First-principles data

According to r2SCAN, orthorhombic ZnPtMg2 [#63] has an electric field gradient V_zz at Pt of -4.57 ×10²¹ V/m² and an asymmetry parameter η of the Pt EFG tensor of 0.35.

According to r2SCAN, hexagonal PtNi [#187] has an electric field gradient V_zz at Pt of 6.44 ×10²¹ V/m² and an asymmetry parameter η of the Pt EFG tensor of 0.00.

At the r2SCAN level, orthorhombic Ga2Ir2Sr [#70] shows an electric field gradient V_zz at Ir of 32.0 ×10²¹ V/m² and an asymmetry parameter η of the Ir EFG tensor of 0.08.

According to r2SCAN, IrTlPbH6 [P3m1] has an electric field gradient V_zz at Ir of -10.3 ×10²¹ V/m², an asymmetry parameter η of the Ir EFG tensor of 0.00, an Ir quadrupolar coupling constant C_Q (absolute value) of 203 MHz and a max. NQR freq. (Ir) of 101 MHz.

At the r2SCAN level, tetragonal Ga2AuPt2 [#127] shows an electric field gradient V_zz at Pt of -8.76 ×10²¹ V/m², an asymmetry parameter η of the Pt EFG tensor of 0.26, an electric field gradient V_zz at Au of 8.98 ×10²¹ V/m², an asymmetry parameter η of the Au EFG tensor of 0.00, an Au quadrupolar coupling constant C_Q (absolute value) of 119 MHz and a max. NQR freq. (Au) of 59.4 MHz.

According to r2SCAN, tetragonal Pt2Rh4Mg2B [#139] has an electric field gradient V_zz at Pt of -14.4 ×10²¹ V/m² and an asymmetry parameter η of the Pt EFG tensor of 0.00.

At the r2SCAN level, monoclinic IrY2SrO6 [#14] shows an electric field gradient V_zz at Ir of -32.5 ×10²¹ V/m², an asymmetry parameter η of the Ir EFG tensor of 0.67, an Ir quadrupolar coupling constant C_Q (absolute value) of 642 MHz and a max. NQR freq. (Ir) of 344 MHz.

At the r2SCAN level, hexagonal Al3CuIr2Hf3 [#189] shows an electric field gradient V_zz at Hf of 21.3 ×10²¹ V/m², an asymmetry parameter η of the Hf EFG tensor of 0.18, a Hf quadrupolar coupling constant C_Q (absolute value) of 1734 MHz, a max. NQR freq. (Hf) of 370 MHz, an electric field gradient V_zz at Ir of 41.4 ×10²¹ V/m² and an asymmetry parameter η of the Ir EFG tensor of 0.00.

At the r2SCAN level, BaSrCa2Zn [P4/mmm] shows an electric field gradient V_zz at Zn of 1.28 ×10²¹ V/m², an asymmetry parameter η of the Zn EFG tensor of 0.00, a Zn quadrupolar coupling constant C_Q (absolute value) of 3.78 MHz and a max. NQR freq. (Zn) of 1.13 MHz.

According to r2SCAN, YSc2AuO [P4/mmm] has an electric field gradient V_zz at Y of 0.57 ×10²¹ V/m².

At the r2SCAN level, orthorhombic IrLaGe2 [#71] shows an electric field gradient V_zz at Ir of -16.5 ×10²¹ V/m², an asymmetry parameter η of the Ir EFG tensor of 0.93, an Ir quadrupolar coupling constant C_Q (absolute value) of 325 MHz and a max. NQR freq. (Ir) of 184 MHz.

At the r2SCAN level, Ti5Ni4Ir [P4/mmm] shows an electric field gradient V_zz at Ir of -6.28 ×10²¹ V/m², an asymmetry parameter η of the Ir EFG tensor of 0.00, an Ir quadrupolar coupling constant C_Q (absolute value) of 124 MHz and a max. NQR freq. (Ir) of 62.0 MHz.

At the r2SCAN level, hexagonal NbIr2Ba3O9 [#194] shows an electric field gradient V_zz at Ir of 22.2 ×10²¹ V/m², an asymmetry parameter η of the Ir EFG tensor of 0.03, an Ir quadrupolar coupling constant C_Q (absolute value) of 439 MHz and a max. NQR freq. (Ir) of 219 MHz.

According to r²SCAN+rVV10, monoclinic IrBiI6 [#5] has an electric field gradient V_zz at Ir of -2.38 ×10²¹ V/m² and an asymmetry parameter η of the Ir EFG tensor of 0.96.

According to r2SCAN, orthorhombic IrCeGe [#62] has an electric field gradient V_zz at Ir of 28.1 ×10²¹ V/m², an asymmetry parameter η of the Ir EFG tensor of 0.15, an Ir quadrupolar coupling constant C_Q (absolute value) of 555 MHz, a max. NQR freq. (Ir) of 278 MHz and an electric field gradient V_zz at Ge of 7.79 ×10²¹ V/m².

At the r2SCAN level, tetragonal PtIr9Rh2 [#123] shows an electric field gradient V_zz at Pt of 1.00 ×10²¹ V/m² and an asymmetry parameter η of the Pt EFG tensor of 0.00.